DFT results

tetragonal Ag₂Mg₄La(001) [P4₂/mnm] | r²SCAN | E_vac − EF: 3.69 eV
orthorhombic AlRhCa(112) [Pnma] | r²SCAN | E_vac − EF: 3.44 eV
Sc3Pd2In3 [P-62m], (10-10) surface | r²SCAN | E_vac − EF: 4.01 eV
orthorhombic PtCuO₂(101) [Pmmm] | r²SCAN | E_vac − EF: 5.32 eV
YZr2N3 [P-3m1], (10-12) surface | r²SCAN | E_vac − EF: 1.81 eV
orthorhombic PdMg₄Sr(001) [Pmma] | r²SCAN | E_vac − EF: 2.72 eV
Ti5BSb3 [P63/mcm], (0001) surface | r²SCAN | E_vac − EF: 3.41 eV
MgFeCo [Imma], (121) surface | r²SCAN | E_vac − EF: 3.90 eV
Mo3S4 [R-3], (21-31) surface | r²SCAN | E_vac − EF: 5.28 eV
monoclinic In₅Ni₂Sc₄(10-1) [P2/m], nonmagnetic calculation | r²SCAN | E_vac − EF: 4.47 eV
monoclinic V₅C₂(20-1) [C2/c] | r²SCAN | E_vac − EF: 4.31 eV
monoclinic Sc₆Sb₅Te(131) [C2/m] | r2SCAN+rVV10 | E_vac − EF: 4.00 eV
Ga4Te [I4/m], (231) surface | GGA-PBEsol | E_vac − EF: 4.39 eV
A15 tungsten(321) | r²SCAN | E_vac − EF: 4.36 eV [experiment: W (Im-3m): work function 4.52 eV ((321) face, 298 K, field emission)]
monoclinic Zr₃Sc₂N₄(010) [C2/m] | r²SCAN | E_vac − EF: 2.64 eV
monoclinic Ir₄Mg₇La₃(001) [C2/m] | r²SCAN | E_vac − EF: 3.37 eV
cubic InHfPd₂(211) [Fm-3m] | r²SCAN | E_vac − EF: 4.13 eV
BaAuSn3 [I4mm], (110) surface | r²SCAN | E_vac − EF: 3.51 eV
monoclinic Sc₄LiSe₅S(110) [C2/m] | r²SCAN | E_vac − EF: 3.75 eV
alpha-zirconium monosilicide(211) [Pnma] | r²SCAN | E_vac − EF: 3.70 eV
tetragonal ZnHf₂(102) [I4/mmm] | r2SCAN+rVV10 | E_vac − EF: 4.21 eV
tetragonal In₂Au₄Na(112) [I4/mmm] | r²SCAN | E_vac − EF: 4.15 eV
monoclinic GaPt₂Mg₂(11-1) [C2/c] | r²SCAN | E_vac − EF: 4.00 eV
monoclinic Hf₄ON(21-1) [P2₁/c] | r²SCAN | E_vac − EF: 3.22 eV
HfTcB2 [Pnma], (100) surface | r²SCAN | E_vac − EF: 3.30 eV
orthorhombic Au₂Mg₃Tm(010) [Pmc2₁] | r²SCAN | E_vac − EF: 3.58 eV
Fe7Pt6 [R-3m], (10-11) surface | r²SCAN | E_vac − EF: 4.72 eV
orthorhombic Zn₂Cu₁₀Ca(113) [Fmmm] | r²SCAN | E_vac − EF: 4.14 eV
FeCo2 [P4/mmm], (103) surface | r²SCAN | E_vac − EF: 4.84 eV
rhombohedral Sc₂N(10-17) [R-3m] | r²SCAN | E_vac − EF: 3.02 eV
orthorhombic Zn₂Ag₄Zr₃(130) [Cccm] | r2SCAN+rVV10 | E_vac − EF: 4.78 eV
rhombohedral Al₉Ni₃Er(0001) [R32], nonmagnetic calculation | r²SCAN | E_vac − EF: 4.01 eV